Relaxed structures from a DFT study of Rh on Ta's site in Ta2O5 (C2/c)

They can include metastable forms and reference structures, such as a clean host or a free molecule. Learned potentials proposed many of the starting structures, and made any amorphous part.

A periodic cell (O120RhTa47, charge +1, atomic moments summing to 2.7 μB), relaxed in r2SCAN with forces of up to 0.15 eV/Å left:
168
Lattice="-12.8228 0 -0.0563 -3.7247 7.3006 -10.7666 -3.7247 -7.3006 -10.7666" pbc="T T T"
O -17.847 -0.308 -20.864
O -7.702 0.51 -20.153
O -10.555 -0.35 -19.548
O -13.071 0.28 -19.018
O -15.981 -0.269 -18.736
O -12.073 -2.083 -18.177
O -18.491 0.371 -18.232
Ta -10.234 -1.201 -17.595
Ta -16.622 1.236 -17.618
O -8.459 -0.489 -17.505
Ta -13.075 1.247 -17.452
O -14.856 1.955 -17.55
Ta -6.691 -1.208 -17.415
O -17.664 -2.081 -16.894
O -11.252 0.348 -16.859
O -17.658 2.777 -16.9
O -7.352 -2.702 -16.298
O -13.769 -0.26 -16.349
O -7.347 2.158 -16.309
O -16.646 0.27 -16.058
O -10.235 -2.164 -16.023
O -10.23 2.705 -16.033
O -12.747 -2.769 -15.493
O -6.331 -0.34 -15.479
O -12.746 2.092 -15.498
Ta -10.906 -3.667 -14.914
O -15.539 -1.933 -14.851
Ta -17.322 -1.238 -14.941
Ta -10.901 1.21 -14.914
O -15.54 2.926 -14.857
Ta -17.316 3.632 -14.946
O -9.131 -4.371 -14.813
Ta -13.767 -1.214 -14.786
O -9.13 0.496 -14.819
Ta -13.764 3.633 -14.759
Ta -7.353 -3.673 -14.727
Ta -7.353 1.202 -14.733
O -11.921 -0.344 -14.172
O -5.511 2.089 -14.153
O -11.93 4.53 -14.171
O -5.505 -2.783 -14.145
O -14.444 -4.624 -13.596
O -8.013 -2.164 -13.613
O -14.426 0.273 -13.647
O -8.021 2.704 -13.617
O -14.447 5.139 -13.642
O -17.317 -5.14 -13.377
O -17.319 -0.267 -13.376
O -17.317 4.597 -13.378
O -10.918 -2.696 -13.342
O -10.914 2.175 -13.344
O -6.999 -4.521 -12.78
O -13.428 -2.079 -12.82
O -7.001 0.346 -12.788
O -13.422 2.787 -12.809
O -7.006 5.21 -12.787
Ta -11.569 -6.082 -12.238
Ta -5.159 -3.642 -12.2
Ta -11.547 -1.17 -12.243
Ta -5.165 1.24 -12.202
O -16.209 1.941 -12.166
Ta -11.584 3.68 -12.226
Ta -5.171 6.095 -12.203
O -9.801 -5.366 -12.122
Ta -14.387 -3.574 -12.083
O -16.196 -2.962 -12.136
O -9.785 -0.484 -12.129
Ta -14.434 1.237 -12.075
O -9.805 4.376 -12.134
Ta -14.455 6.112 -12.084
Ta -8.013 -6.066 -12.036
Ta -8.004 -1.2 -12.044
Ta -8.028 3.668 -12.046
O -12.643 -4.544 -11.478
O -6.174 -2.096 -11.46
O -12.586 0.35 -11.498
O -6.183 2.781 -11.463
O -12.609 5.23 -11.472
O -15.091 -0.277 -10.961
O -15.124 -5.203 -10.863
O -8.685 -2.704 -10.934
O -8.692 2.166 -10.928
O -15.104 4.631 -10.937
O -8.688 7.033 -10.927
O -11.6 -2.17 -10.68
O -11.584 2.709 -10.66
O -11.618 -7.027 -10.648
O -5.122 -4.623 -10.634
O -5.166 0.27 -10.635
O -5.166 5.138 -10.629
O -7.64 -5.211 -10.095
O -14.111 -2.815 -10.125
O -7.674 -0.347 -10.098
O -14.092 2.089 -10.13
O -7.675 4.522 -10.099
Ta -12.231 -3.659 -9.556
Ta -5.775 -6.12 -9.515
O -10.463 -4.375 -9.464
Ta -5.835 -1.227 -9.512
O -10.472 0.496 -9.455
Ta -12.246 1.202 -9.544
Ta -5.837 3.631 -9.514
Ta -12.233 6.053 -9.533
Ta -8.675 -3.675 -9.368
O -4.06 -1.939 -9.423
Ta -15.112 -1.231 -9.383
Ta -8.693 1.2 -9.359
O -4.059 2.926 -9.428
Ta -15.107 3.628 -9.386
O -10.463 5.368 -9.441
Ta -8.676 6.07 -9.358
Rh -15.031 -6.086 -9.288
O -13.27 -5.231 -8.818
O -6.847 -2.779 -8.78
O -13.263 -0.35 -8.815
O -6.854 2.088 -8.775
O -13.266 4.522 -8.805
O -2.947 -4.605 -8.242
O -9.355 -2.172 -8.248
O -2.954 0.27 -8.22
O -9.364 2.7 -8.239
O -2.957 5.132 -8.213
O -5.816 -5.134 -7.955
O -12.253 -2.71 -7.981
O -12.255 2.167 -7.976
O -5.838 -0.266 -7.942
O -5.841 4.595 -7.943
O -8.329 -4.519 -7.419
O -14.757 -2.091 -7.448
O -8.348 0.346 -7.413
O -14.764 2.782 -7.444
Ta -12.92 -1.196 -6.863
Ta -12.921 3.669 -6.857
Ta -6.496 -3.627 -6.836
O -11.141 -0.499 -6.777
Ta -6.51 1.238 -6.829
O -11.144 4.376 -6.768
Ta -2.945 -3.64 -6.651
O -4.719 -2.928 -6.75
Ta -9.364 -1.202 -6.683
O -4.733 1.944 -6.737
Ta -9.367 3.672 -6.676
Ta -2.959 1.238 -6.648
O -7.518 -2.086 -6.091
O -13.938 0.345 -6.128
O -7.529 2.781 -6.086
O -10.031 -2.7 -5.559
O -3.627 -0.266 -5.532
O -10.041 2.18 -5.543
O -12.924 -2.167 -5.298
O -6.515 0.274 -5.256
O -12.927 2.703 -5.29
O -2.614 -2.786 -4.723
O -9.023 -0.342 -4.728
O -2.612 2.086 -4.702
Ta -7.179 -1.238 -4.154
Ta -13.593 1.193 -4.179
O -5.405 -1.939 -4.055
O -11.816 0.489 -4.088
Ta -3.626 -1.234 -3.966
Ta -10.042 1.193 -3.989
O -1.788 -0.351 -3.387
O -8.203 2.092 -3.394
O -4.289 0.267 -2.84
O -7.185 -0.274 -2.571
O -9.699 0.344 -2.038
O -12.5 -0.477 -1.401
O -2.449 0.344 -0.688

A periodic cell (O120RhTa47, charge +3, atomic moments summing to 1 μB), relaxed in r2SCAN:
168
Lattice="-12.8228 0 -0.0563 -3.7247 7.3006 -10.7666 -3.7247 -7.3006 -10.7666" pbc="T T T"
O -17.87 -0.292 -20.845
O -7.706 0.502 -20.135
O -10.566 -0.341 -19.548
O -13.076 0.277 -19.018
O -15.986 -0.27 -18.736
O -12.069 -2.091 -18.179
O -18.498 0.368 -18.237
Ta -10.231 -1.207 -17.589
Ta -16.615 1.234 -17.62
O -14.857 1.958 -17.555
O -8.464 -0.48 -17.506
Ta -6.705 -1.218 -17.401
Ta -13.078 1.242 -17.45
O -17.671 -2.085 -16.889
O -11.26 0.339 -16.854
O -17.666 2.768 -16.901
O -13.782 -0.257 -16.354
O -7.366 -2.698 -16.292
O -7.353 2.159 -16.314
O -16.644 0.262 -16.062
O -10.224 -2.179 -16.025
O -10.225 2.695 -16.041
O -12.744 -2.763 -15.495
O -6.328 -0.338 -15.483
O -12.745 2.093 -15.502
Ta -17.307 3.629 -14.957
Ta -10.915 -3.668 -14.906
Ta -17.315 -1.242 -14.948
Ta -10.896 1.212 -14.914
O -15.543 2.914 -14.86
O -9.139 -4.382 -14.804
O -15.539 -1.943 -14.848
Ta -13.774 -1.209 -14.786
O -9.13 0.487 -14.814
Ta -13.767 3.623 -14.756
Ta -7.367 -3.684 -14.719
Ta -7.356 1.199 -14.733
O -11.924 -0.342 -14.165
O -5.52 2.094 -14.15
O -11.943 4.533 -14.166
O -5.512 -2.78 -14.139
O -14.428 0.276 -13.652
O -14.46 -4.631 -13.59
O -8.023 -2.174 -13.609
O -8.03 2.69 -13.612
O -14.464 5.135 -13.646
O -17.321 -5.14 -13.386
O -17.316 -0.262 -13.384
O -17.317 4.605 -13.391
O -10.922 -2.689 -13.34
O -10.916 2.18 -13.346
O -7.005 -4.533 -12.792
O -13.437 -2.079 -12.83
O -6.997 0.335 -12.794
O -13.426 2.789 -12.809
O -7.006 5.199 -12.795
Ta -11.579 -6.089 -12.238
Ta -5.147 -3.646 -12.215
Ta -11.538 -1.158 -12.247
Ta -5.155 1.239 -12.213
O -16.209 1.949 -12.165
Ta -11.592 3.678 -12.224
Ta -5.167 6.094 -12.213
O -9.816 -5.367 -12.111
Ta -14.379 -3.56 -12.094
O -16.197 -2.962 -12.134
O -9.783 -0.473 -12.118
Ta -14.437 1.233 -12.074
O -9.812 4.382 -12.134
Ta -14.462 6.098 -12.091
Ta -8.028 -6.069 -12.029
Ta -8.002 -1.206 -12.041
Ta -8.042 3.666 -12.043
O -12.667 -4.55 -11.474
O -6.186 -2.111 -11.456
O -12.591 0.351 -11.498
O -6.192 2.767 -11.459
O -12.619 5.233 -11.465
O -15.095 -0.283 -10.967
O -8.702 -2.69 -10.923
O -8.701 2.18 -10.916
O -15.106 4.635 -10.934
O -8.705 7.039 -10.921
O -15.125 -5.211 -10.844
O -5.116 -4.646 -10.653
O -11.62 -2.177 -10.688
O -11.59 2.709 -10.657
O -11.646 -7.031 -10.64
O -5.162 0.255 -10.648
O -5.164 5.121 -10.644
O -7.643 -5.2 -10.103
O -14.127 -2.83 -10.123
O -7.669 -0.335 -10.103
O -14.095 2.087 -10.132
O -7.671 4.53 -10.108
Ta -12.237 -3.654 -9.563
Ta -5.768 -6.122 -9.524
O -10.473 -4.381 -9.467
Ta -5.829 -1.226 -9.517
O -10.478 0.486 -9.457
Ta -12.251 1.2 -9.547
Ta -5.829 3.628 -9.521
Ta -12.219 6.035 -9.527
Ta -8.691 -3.674 -9.364
O -4.065 -1.953 -9.427
Ta -15.123 -1.229 -9.382
O -4.058 2.919 -9.423
Ta -15.107 3.625 -9.383
O -10.46 5.357 -9.426
Ta -8.671 6.072 -9.35
Rh -15.034 -6.09 -9.272
Ta -8.708 1.198 -9.349
O -13.275 -5.237 -8.816
O -6.859 -2.769 -8.775
O -13.273 -0.356 -8.817
O -6.866 2.098 -8.768
O -13.269 4.519 -8.802
O -2.954 -4.615 -8.247
O -9.364 -2.186 -8.232
O -2.966 0.263 -8.221
O -9.375 2.687 -8.225
O -2.953 5.136 -8.211
O -5.806 -5.118 -7.972
O -12.259 -2.71 -7.986
O -5.833 -0.253 -7.95
O -12.262 2.162 -7.974
O -5.837 4.61 -7.957
O -14.764 -2.099 -7.455
O -8.321 -4.527 -7.424
O -8.347 0.336 -7.417
O -14.768 2.781 -7.448
Ta -12.923 -1.196 -6.874
Ta -12.921 3.666 -6.86
Ta -6.501 -3.623 -6.836
O -4.722 -2.923 -6.755
O -11.149 -0.491 -6.781
Ta -6.512 1.237 -6.826
O -11.151 4.383 -6.766
Ta -9.38 -1.203 -6.671
O -4.74 1.953 -6.733
Ta -9.379 3.672 -6.663
Ta -2.955 -3.63 -6.641
Ta -2.971 1.237 -6.648
O -7.526 -2.095 -6.081
O -13.95 0.34 -6.129
O -7.541 2.773 -6.076
O -10.041 -2.696 -5.553
O -3.639 -0.261 -5.529
O -10.052 2.189 -5.53
O -12.931 -2.174 -5.307
O -6.515 0.263 -5.258
O -12.929 2.694 -5.293
O -2.619 -2.785 -4.734
O -9.026 -0.337 -4.728
O -2.616 2.09 -4.711
Ta -13.591 1.187 -4.19
O -5.413 -1.948 -4.052
Ta -7.184 -1.238 -4.15
O -11.823 0.473 -4.09
Ta -3.639 -1.234 -3.963
Ta -10.056 1.192 -3.98
O -1.801 -0.35 -3.385
O -8.215 2.094 -3.38
O -4.305 0.255 -2.831
O -7.195 -0.272 -2.564
O -9.711 0.34 -2.032
O -12.505 -0.471 -1.391
O -2.464 0.331 -0.686

A periodic cell (O120RhTa47, charge +3, atomic moments summing to 1 μB), relaxed in r2SCAN with forces of up to 0.15 eV/Å left:
168
Lattice="-12.8228 0 -0.0563 -3.7247 7.3006 -10.7666 -3.7247 -7.3006 -10.7666" pbc="T T T"
O -17.857 -0.273 -20.86
O -7.69 0.524 -20.124
O -10.554 -0.345 -19.547
O -13.071 0.272 -19.024
O -15.985 -0.273 -18.741
O -12.067 -2.092 -18.179
O -18.5 0.376 -18.228
Ta -10.226 -1.207 -17.588
Ta -16.617 1.227 -17.61
O -14.855 1.951 -17.557
O -8.461 -0.485 -17.5
Ta -13.078 1.236 -17.456
Ta -6.699 -1.219 -17.4
O -17.668 -2.083 -16.89
O -11.256 0.336 -16.858
O -17.66 2.769 -16.906
O -13.775 -0.264 -16.358
O -7.363 -2.707 -16.297
O -7.353 2.159 -16.311
O -16.639 0.263 -16.053
O -10.229 -2.179 -16.021
O -10.228 2.695 -16.041
O -12.747 -2.767 -15.492
O -6.327 -0.342 -15.48
O -12.742 2.082 -15.507
Ta -17.305 3.624 -14.956
Ta -10.914 -3.666 -14.905
Ta -17.315 -1.246 -14.942
Ta -10.894 1.205 -14.915
O -15.541 2.907 -14.867
O -9.14 -4.382 -14.801
O -15.538 -1.945 -14.847
Ta -13.773 -1.211 -14.787
O -9.129 0.486 -14.816
Ta -13.763 3.609 -14.773
Ta -7.365 -3.684 -14.723
Ta -7.352 1.195 -14.735
O -11.923 -0.344 -14.17
O -5.516 2.09 -14.153
O -11.947 4.532 -14.171
O -5.512 -2.786 -14.141
O -14.428 0.277 -13.655
O -14.474 5.125 -13.675
O -14.458 -4.631 -13.589
O -8.019 -2.173 -13.611
O -8.028 2.692 -13.616
O -17.324 -5.143 -13.38
O -17.318 -0.268 -13.378
O -17.315 4.596 -13.387
O -10.924 -2.692 -13.337
O -10.918 2.178 -13.349
O -7.007 -4.532 -12.783
O -13.433 -2.074 -12.826
O -6.999 0.337 -12.792
O -13.429 2.789 -12.815
O -7.006 5.2 -12.791
Ta -11.586 -6.079 -12.244
Ta -5.152 -3.643 -12.216
Ta -11.544 -1.157 -12.246
Ta -5.155 1.238 -12.212
O -16.209 1.949 -12.166
Ta -11.592 3.675 -12.228
Ta -5.167 6.086 -12.214
O -9.82 -5.378 -12.1
Ta -14.384 -3.554 -12.095
O -16.201 -2.956 -12.138
O -9.784 -0.478 -12.123
Ta -14.437 1.233 -12.077
O -9.813 4.376 -12.136
Ta -14.461 6.082 -12.128
Ta -8.025 -6.073 -12.037
Ta -8.003 -1.206 -12.044
Ta -8.04 3.662 -12.048
O -12.661 -4.545 -11.477
O -6.183 -2.108 -11.457
O -12.59 0.354 -11.499
O -6.19 2.77 -11.461
O -12.62 5.233 -11.465
O -15.094 -0.282 -10.966
O -8.696 -2.699 -10.928
O -8.7 2.175 -10.919
O -15.1 4.663 -10.918
O -8.699 7.035 -10.922
O -15.136 -5.177 -10.836
O -11.61 -2.167 -10.68
O -11.593 2.711 -10.659
O -11.696 -7.029 -10.634
O -5.115 -4.639 -10.649
O -5.166 0.261 -10.643
O -5.163 5.13 -10.636
O -7.636 -5.208 -10.095
O -14.124 -2.829 -10.125
O -7.674 -0.339 -10.102
O -14.099 2.096 -10.133
O -7.667 4.525 -10.106
Ta -12.232 -3.643 -9.568
Ta -5.798 -6.107 -9.531
O -10.473 -4.381 -9.465
Ta -5.831 -1.226 -9.519
O -10.48 0.492 -9.457
Ta -12.255 1.202 -9.544
Ta -5.832 3.627 -9.52
Ta -12.193 6.013 -9.518
Ta -8.691 -3.669 -9.362
O -4.065 -1.945 -9.425
Ta -15.12 -1.224 -9.383
Ta -8.707 1.198 -9.353
O -4.057 2.922 -9.429
Ta -15.11 3.627 -9.375
O -10.441 5.342 -9.431
Ta -8.657 6.069 -9.353
Rh -15.047 -6.058 -9.251
O -13.292 -5.24 -8.818
O -6.857 -2.774 -8.777
O -13.271 -0.354 -8.817
O -6.863 2.096 -8.768
O -13.267 4.524 -8.803
O -2.967 -4.596 -8.24
O -9.364 -2.183 -8.238
O -2.963 0.27 -8.222
O -9.371 2.69 -8.228
O -2.953 5.145 -8.216
O -5.799 -5.125 -7.972
O -12.264 -2.716 -7.985
O -12.265 2.166 -7.974
O -5.837 4.604 -7.952
O -5.84 -0.258 -7.948
O -14.766 -2.095 -7.45
O -8.316 -4.532 -7.426
O -8.351 0.336 -7.415
O -14.771 2.787 -7.446
Ta -12.928 -1.197 -6.867
Ta -6.505 -3.62 -6.832
O -11.15 -0.497 -6.779
Ta -6.512 1.235 -6.825
Ta -12.922 3.664 -6.849
O -11.15 4.381 -6.769
O -4.727 -2.922 -6.748
Ta -9.381 -1.202 -6.673
O -4.74 1.946 -6.733
Ta -9.377 3.672 -6.666
Ta -2.955 -3.624 -6.628
Ta -2.966 1.239 -6.648
O -7.526 -2.093 -6.083
O -13.947 0.343 -6.129
O -7.541 2.771 -6.074
O -10.035 -2.708 -5.565
O -3.637 -0.265 -5.532
O -10.054 2.185 -5.536
O -12.931 -2.171 -5.302
O -6.521 0.264 -5.255
O -12.929 2.698 -5.284
O -2.618 -2.789 -4.73
O -9.031 -0.34 -4.727
O -2.617 2.085 -4.705
Ta -13.598 1.188 -4.184
O -5.415 -1.944 -4.05
Ta -7.186 -1.238 -4.146
O -11.826 0.476 -4.088
Ta -3.637 -1.233 -3.967
Ta -10.06 1.194 -3.986
O -1.801 -0.355 -3.386
O -8.216 2.088 -3.376
O -4.305 0.259 -2.837
O -7.198 -0.274 -2.558
O -9.717 0.334 -2.033
O -12.502 -0.476 -1.394
O -2.46 0.333 -0.688

A periodic cell (O50RhTa19, charge +4), relaxed in HSE06 with forces of up to 0.19 eV/Å left:
70
Lattice="6.4114 -7.3006 0.0282 -7.7548 -2.4335 5.341 -5.068 -7.3006 -5.3974" pbc="T T T"
Ta -0.793 -13.363 -4.141
Ta -3.614 -10.917 -3.991
O -5.26 -6.706 -3.975
Rh -3.575 -6.036 -3.819
O -1.764 -14.925 -3.353
O -1.764 -10.08 -3.368
O 2.137 -11.933 -2.839
O -4.259 -9.462 -2.842
O -0.731 -12.409 -2.588
O -7.194 -10.017 -2.576
O -0.877 -7.547 -2.603
O -3.254 -11.812 -2.066
O -3.291 -6.913 -2.124
O 3.14 -9.423 -2.008
Ta -1.399 -10.882 -1.457
Ta -7.858 -8.526 -1.508
O -6.054 -12.713 -1.359
O -6.089 -7.842 -1.366
Ta -1.373 -6.057 -1.409
O 0.378 -5.373 -1.351
Ta -4.23 -13.256 -1.324
O 0.375 -10.242 -1.339
Ta 2.161 -6.074 -1.269
Ta -4.337 -8.587 -1.234
Ta 2.145 -10.896 -1.143
O -2.564 -14.298 -0.666
O -8.882 -11.834 -0.695
O -2.446 -9.391 -0.715
O 3.972 -6.976 -0.665
O -2.437 -4.534 -0.707
O -4.962 -10.07 -0.182
O -4.921 -5.175 -0.208
O 1.468 -7.525 -0.105
O 1.481 -2.587 -0.1
O -4.957 -14.9 0.035
O -7.714 -14.418 0.062
O -1.499 -11.918 0.082
O -8.014 -9.461 0.099
O -1.447 -7.048 0.11
O -1.447 -2.172 0.131
O -3.948 -7.664 0.618
O -3.952 -2.779 0.636
O -4.004 -12.584 0.66
O -10.481 -9.905 0.733
O 2.545 -5.163 0.679
Ta -8.467 -11.019 1.196
Ta -2.09 -8.55 1.235
Ta -8.487 -6.072 1.185
Ta -2.071 -3.674 1.246
O -0.321 -9.234 1.317
O -6.738 -6.801 1.272
O -0.3 -4.351 1.331
O -6.738 -11.656 1.357
Ta 1.424 -8.493 1.435
Ta -4.949 -6.138 1.375
Ta -4.936 -10.96 1.453
O -3.131 -10.093 1.971
O -9.606 -7.671 1.955
O -3.125 -5.206 1.994
O -5.632 -9.48 2.518
O -5.661 -4.617 2.462
O 0.772 -7.062 2.612
O -2.114 -7.56 2.775
O -8.533 -5.144 2.759
O -4.604 -6.959 3.322
O -4.631 -2.103 3.331
Ta -2.758 -10.95 3.936
Ta -2.755 -6.078 3.882
O -0.995 -10.232 4.027
Ta -5.635 -3.653 3.976

A periodic cell (O50RhTa19, charge +4, net moment 2 μB), relaxed in HSE06 with forces of up to 0.17 eV/Å left:
70
Lattice="6.4114 -7.3006 0.0282 -7.7548 -2.4335 5.341 -5.068 -7.3006 -5.3974" pbc="T T T"
Ta -0.863 -13.331 -4.165
Ta -3.598 -10.874 -3.999
O -5.296 -6.75 -3.91
Rh -3.54 -6.033 -3.848
O -1.756 -10.085 -3.385
O -1.779 -14.917 -3.349
O 2.102 -11.839 -2.9
O -4.249 -9.421 -2.867
O -0.715 -12.415 -2.596
O -7.18 -9.998 -2.564
O -0.981 -7.564 -2.577
O -3.244 -11.787 -2.074
O -3.257 -6.929 -2.09
O 3.141 -9.465 -2.024
Ta -7.874 -8.501 -1.496
Ta -1.38 -10.898 -1.447
Ta -1.341 -6.018 -1.407
Ta -4.207 -13.207 -1.309
O -6.044 -12.719 -1.34
O 0.394 -10.249 -1.329
O -6.094 -7.855 -1.318
Ta 2.179 -6.091 -1.296
O 0.403 -5.362 -1.344
Ta -4.391 -8.691 -1.175
Ta 2.158 -10.856 -1.007
O -2.558 -14.283 -0.688
O -8.876 -11.82 -0.704
O -2.455 -9.414 -0.708
O 3.979 -6.977 -0.679
O -2.431 -4.519 -0.674
O -5.005 -10.155 -0.201
O -4.917 -5.207 -0.247
O 1.477 -7.534 -0.117
O 1.481 -2.609 -0.144
O -5.042 -14.927 -0.013
O -7.8 -14.375 0.059
O -1.484 -11.928 0.071
O -8.041 -9.454 0.114
O -1.448 -7.037 0.109
O -1.449 -2.172 0.128
O -10.397 -9.98 0.609
O -3.956 -7.688 0.595
O -3.993 -12.583 0.652
O 2.506 -5.178 0.69
O -3.964 -2.761 0.678
Ta -8.454 -11.021 1.199
Ta -2.087 -8.533 1.223
Ta -8.484 -6.098 1.192
O -0.325 -9.226 1.321
O -6.724 -6.806 1.274
Ta -2.032 -3.679 1.282
O -6.732 -11.66 1.377
Ta -4.942 -6.142 1.363
O -0.277 -4.353 1.367
Ta -4.918 -11.012 1.488
Ta 1.397 -8.428 1.472
O -3.147 -10.095 1.971
O -9.563 -7.621 1.975
O -3.114 -5.195 1.98
O -5.646 -4.606 2.409
O -5.652 -9.493 2.502
O 0.748 -7.029 2.619
O -2.121 -7.56 2.773
O -8.515 -5.134 2.753
O -4.609 -6.963 3.299
O -4.631 -2.092 3.317
Ta -2.722 -10.955 3.928
Ta -2.752 -6.083 3.898
Ta -5.612 -3.666 3.944
O -0.977 -10.244 4.03

A periodic cell (O50RhTa19, charge +3, net moment 1 μB), relaxed in HSE06:
70
Lattice="6.4114 -7.3006 0.0282 -7.7548 -2.4335 5.341 -5.068 -7.3006 -5.3974" pbc="T T T"
Ta -0.869 -13.326 -4.154
Ta -3.642 -10.888 -3.988
O -5.302 -6.725 -3.918
Rh -3.564 -6.03 -3.846
O -1.772 -14.924 -3.362
O -1.769 -10.08 -3.381
O -4.257 -9.419 -2.856
O 2.128 -11.893 -2.783
O -0.76 -12.415 -2.584
O -7.191 -10 -2.567
O -0.987 -7.563 -2.578
O -3.28 -11.794 -2.079
O -3.27 -6.928 -2.087
O 3.147 -9.394 -2.004
Ta -7.88 -8.505 -1.5
O -6.049 -12.735 -1.351
Ta -1.388 -10.886 -1.445
Ta -1.35 -6.014 -1.416
O 0.394 -5.361 -1.352
Ta -4.213 -13.254 -1.341
O 0.359 -10.23 -1.314
O -6.107 -7.852 -1.315
Ta 2.173 -6.09 -1.299
Ta 2.137 -10.959 -1.212
Ta -4.401 -8.698 -1.162
O -2.551 -14.283 -0.693
O -8.876 -11.82 -0.695
O -2.471 -9.398 -0.706
O 3.973 -6.959 -0.679
O -2.436 -4.524 -0.688
O -5.022 -10.155 -0.201
O -4.937 -5.168 -0.179
O 1.473 -7.535 -0.13
O 1.473 -2.602 -0.126
O -5.058 -14.9 0.002
O -7.806 -14.363 0.07
O -1.496 -11.928 0.069
O -8.044 -9.456 0.113
O -1.447 -7.028 0.106
O -1.436 -2.149 0.129
O -3.996 -12.573 0.647
O -10.408 -9.981 0.603
O -3.964 -7.678 0.598
O 2.492 -5.174 0.695
O -3.938 -2.769 0.652
Ta -8.472 -11.022 1.204
Ta -2.088 -8.523 1.219
Ta -8.506 -6.096 1.195
O -0.329 -9.224 1.311
O -6.745 -6.803 1.282
O -0.323 -4.319 1.333
Ta -2.116 -3.655 1.256
O -6.737 -11.644 1.396
Ta 1.433 -8.515 1.41
Ta -4.964 -6.136 1.379
Ta -4.91 -11.024 1.498
O -3.146 -10.081 1.957
O -9.562 -7.633 1.961
O -3.13 -5.199 1.992
O -5.666 -4.619 2.447
O -5.641 -9.463 2.482
O 0.781 -7.067 2.603
O -2.13 -7.562 2.777
O -8.531 -5.125 2.752
O -4.613 -6.958 3.324
O -4.631 -2.105 3.311
Ta -2.745 -10.947 3.933
Ta -2.759 -6.076 3.9
O -0.988 -10.226 4.016
Ta -5.637 -3.653 3.965

A periodic cell (O50RhTa19, charge +2, net moment 2 μB), relaxed in HSE06 with forces of up to 0.26 eV/Å left:
70
Lattice="6.4114 -7.3006 0.0282 -7.7548 -2.4335 5.341 -5.068 -7.3006 -5.3974" pbc="T T T"
Ta -0.823 -13.361 -4.15
Ta -3.629 -10.926 -3.983
O -5.323 -6.716 -3.918
Rh -3.596 -6.036 -3.8
O -1.777 -14.931 -3.355
O -1.773 -10.076 -3.371
O 2.117 -11.878 -2.786
O -4.28 -9.454 -2.847
O -0.775 -12.41 -2.596
O -7.209 -10.01 -2.581
O -0.784 -7.573 -2.576
O -3.282 -11.809 -2.064
O 3.153 -9.389 -1.994
O -3.308 -6.935 -2.028
Ta -7.875 -8.523 -1.496
Ta -1.391 -10.887 -1.435
Ta -1.422 -6.082 -1.445
O 0.346 -5.384 -1.358
Ta -4.223 -13.266 -1.319
O -6.054 -12.743 -1.347
O 0.358 -10.232 -1.319
Ta -4.311 -8.517 -1.273
O -6.107 -7.866 -1.326
Ta 2.123 -6.07 -1.276
Ta 2.154 -10.928 -1.221
O -2.546 -14.296 -0.688
O -8.881 -11.832 -0.716
O -2.454 -9.396 -0.712
O 3.972 -6.966 -0.66
O -2.44 -4.524 -0.681
O -4.942 -10.032 -0.168
O -4.946 -5.143 -0.159
O 1.464 -7.536 -0.112
O 1.471 -2.613 -0.102
O -5.051 -14.906 0.031
O -7.83 -14.36 0.079
O -1.486 -11.933 0.078
O -8.057 -9.478 0.099
O -1.46 -7.046 0.107
O -1.438 -2.161 0.139
O -3.981 -12.56 0.642
O -3.954 -7.659 0.639
O -10.413 -10.011 0.652
O 2.481 -5.188 0.692
O -3.947 -2.767 0.653
Ta -8.442 -11.025 1.238
Ta -2.102 -8.533 1.239
Ta -8.516 -6.099 1.199
Ta -2.109 -3.676 1.244
O -6.706 -11.672 1.332
O -0.332 -9.225 1.322
O -6.755 -6.807 1.278
O -0.321 -4.34 1.342
Ta -4.913 -10.954 1.418
Ta 1.431 -8.521 1.425
Ta -4.965 -6.134 1.371
O -3.123 -10.087 1.971
O -9.587 -7.656 1.968
O -3.137 -5.204 1.995
O -5.633 -9.477 2.519
O -5.681 -4.623 2.468
O 0.776 -7.075 2.617
O -2.131 -7.563 2.788
O -8.538 -5.141 2.754
O -4.626 -6.96 3.341
O -4.642 -2.113 3.32
Ta -2.775 -10.953 3.94
Ta -2.782 -6.074 3.914
O -1 -10.256 4.02
Ta -5.637 -3.663 3.984

A periodic cell (O50RhTa19, charge +1, net moment 3 μB), relaxed in HSE06 with forces of up to 0.22 eV/Å left:
70
Lattice="6.4114 -7.3006 0.0282 -7.7548 -2.4335 5.341 -5.068 -7.3006 -5.3974" pbc="T T T"
Ta -0.694 -13.419 -4.117
Ta -3.618 -10.949 -4.005
O -5.367 -6.768 -3.987
Rh -3.561 -6.087 -3.839
O -1.778 -14.935 -3.355
O -1.787 -10.063 -3.375
O 2.136 -11.923 -2.796
O -4.288 -9.479 -2.835
O -0.797 -12.4 -2.583
O -7.206 -10.004 -2.584
O -0.779 -7.566 -2.576
O -3.306 -11.809 -2.062
O 3.145 -9.401 -2
O -3.29 -6.952 -2.033
Ta -1.388 -10.905 -1.453
Ta -7.863 -8.516 -1.489
Ta -1.421 -6.076 -1.445
Ta -4.228 -13.265 -1.318
O -6.062 -12.743 -1.337
O 0.363 -10.242 -1.33
Ta -4.301 -8.516 -1.291
O -6.097 -7.846 -1.344
O 0.347 -5.381 -1.35
Ta 2.155 -10.953 -1.25
Ta 2.132 -6.056 -1.236
O -2.554 -14.296 -0.679
O -8.887 -11.818 -0.707
O -2.455 -9.395 -0.709
O 3.967 -6.962 -0.652
O -2.445 -4.527 -0.687
O -4.949 -10.014 -0.152
O -4.95 -5.136 -0.152
O 1.458 -7.537 -0.106
O 1.455 -2.625 -0.12
O -5.029 -14.981 -0.009
O -7.845 -14.353 0.079
O -1.5 -11.928 0.074
O -7.966 -9.474 0.095
O -1.463 -7.041 0.104
O -1.45 -2.17 0.121
O -3.996 -12.553 0.649
O -3.956 -7.65 0.645
O -10.443 -10.005 0.682
O 2.463 -5.174 0.676
O -3.951 -2.766 0.655
Ta -8.476 -10.996 1.227
Ta -2.11 -8.534 1.238
Ta -8.53 -6.095 1.206
Ta -2.114 -3.67 1.244
O -6.731 -11.656 1.33
O -0.33 -9.208 1.325
O -6.756 -6.782 1.288
O -0.33 -4.337 1.335
Ta -4.944 -10.947 1.423
Ta 1.446 -8.521 1.43
Ta -4.965 -6.122 1.384
O -3.123 -10.08 1.981
O -9.55 -7.655 1.967
O -3.134 -5.199 1.993
O -5.655 -4.608 2.496
O -5.618 -9.478 2.551
O 0.772 -7.068 2.619
O -2.137 -7.554 2.784
O -8.543 -5.13 2.756
O -4.626 -6.951 3.34
O -4.636 -2.101 3.338
Ta -2.784 -10.938 3.938
Ta -2.791 -6.073 3.927
O -1.009 -10.243 4
Ta -5.649 -3.636 4.016
